AlIn5TeSe3S2, sheet; GGA-PBE (remark: doubtful: it includes the strain energy of another functional's geometry); mixing enthalpy ΔH_mix with respect to In6TeSe3S2 and Al6TeSe3S2 in the same 2D structure -6.889 meV per atom